Calculated properties

Crystal; Space group; System; Theory; CO bond distance in the adsorbed state [Å]
YGaF6; R-3; (01-12) surface; DFT (r2SCAN); 1.118
Y2AlCr2F15; Pba2; (001) surface; DFT (r2SCAN); 1.118
RhMg4LiF12(310) surface; P2_1, No. 4; -; DFT (r2SCAN); 1.130
Fe2AgF7(10-1) surface; P-1, No. 2; -; DFT (r2SCAN); 1.123